First-principles data

## trigonal Fe2Si3 in P-3m1, trigonal
linear response in LDA results
largest Stoner factor: 0.68